First-principles data

| compound | space group | system | functional | remark | result |
|---|---|---|---|---|---|
| wurtzite Al0.83Sc0.17N alloyed with Gd at 12.5% of the cation sites | - | 0 GPa, Al34Sc8Gd6N48 quasirandom supercell, single configuration | r²SCAN+rVV10 | this method missed its lab check | ion-clamped dielectric constant perpendicular to c 5.05; high-frequency dielectric constant parallel to the c axis 5.25 |
| interstitial F in amorphous In-Ga-Zn oxide (In:Ga:Zn = 4:1:1) | - | at a site where it rests at charge -1 as a fluoride ion, with F bonded to In at 2.11 Å, In at 2.15 Å, In at 2.64 Å, Fermi level at the conduction band minimum, against ½F2 | r²SCAN | a learned potential made the glass; not checked against measurements; one site in one model | formation energy at charge -1 -3.14 eV |
| bare Ru(0001) surface relative to amorphous HfO2 with 6.7 OH nm⁻² | - | initial uptake of tetrakis(dimethylamido)hafnium after the inhibitor 3-hexyne (100 Pa; a full layer wherever it stays), P_prec = 10 Pa | transition-state theory on r²SCAN+rVV10 (no better than guessing on published processes) | this method missed its lab check on sticking probabilities; first steps on ideal surfaces, not a film's selectivity; one patch of a glass that a learned potential made; this approach missed its lab check on selectivity; uptake on Ru(0001) is rough | decadic logarithm of the uptake rate ratio r(Ru(0001))/r(HfO2) at 150 °C -21.5; decadic logarithm of the uptake rate ratio r(Ru(0001))/r(HfO2) at 250 °C -19.5; decadic logarithm of the uptake rate ratio r(Ru(0001))/r(HfO2) at 350 °C -18.0 |
| a free-standing (110) film of 6 cation layers cut from tetragonal (P42/nmc) ZrO2 | - | indexed on a 3.6 × 3.6 × 5.2 Å cell, with 2 × (O replaced by 2 F) on each face per 26 Å² cell | r²SCAN on r²SCAN+rVV10 geometries | not checked against measurements; it may have no barrier to the lower form; only metastable | surface formation energy (mean of both faces, relative to the crystal and free HF and H2O at 0 K) -1.47 J/m2; relative energy (references: monoclinic P21/c bulk, free HF and free H2O, 0 K) -324.9 meV per cation; oxygen-to-fluorine substitution energy of the bare film per O replaced by 2 F (reactant HF, byproduct H2O, negative if favorable) -2.761 eV; absolute value of the vacuum-level discontinuity across the film 0.12 eV |
| diamond cubic silicon | Fd-3m | Co_Si defect, most stable geometry for each charge state | DD-r²SCAN | - | triply degenerate eigenvalue of the elastic dipole tensor (q = -2, E_F = E_v, > 0 for dilatation of the crystal) -1.5 eV |
| the gas-phase dissociation Sn(NHMe)4 → Sn(NHMe)3 + NHMe | - | - | PBE0-D3(BJ)//ωB97X-D3(BJ) | not checked against measurements | BDE at 0 K 2.51 eV |
| CH3CH2CH2CH3 on Si-terminated tetragonal WSi2(112) | - | - | rev-vdW-DF2 | this method missed its lab check on binding energies | adsorption Gibbs free energy ΔG_ads(T, p) at T = 200 °C and p = 10 Pa, harmonic approximation 0.71 eV; adsorption Gibbs free energy ΔG_ads(T, p) at T = 300 °C and p = 10 Pa, harmonic approximation 0.94 eV; adsorption Gibbs free energy ΔG_ads(T, p) at T = 400 °C and p = 10 Pa, harmonic approximation 1.15 eV |
| YNiGa4 | Cmcm | structure optimized with r2SCAN, axes chosen so that b > c > a | LAK | - | v_F (Fermi-surface average) 7.58 ×10⁵ m/s |